First-principles data

| compound | symmetry | system | method | density of states within about 0.4 eV of the Fermi energy [states/eV per atom] |
|---|---|---|---|---|
| PbSn2HgTe4 | P2/m | neutral Pb-on-Hg antisite, 32-atom cell | BEEF-vdW | 0.304 |
| Ru7Ir3 | P-6m2 | Cu substituting for Ru (site 1 of 4), 4.76% Cu | PBEsol | 0.887 |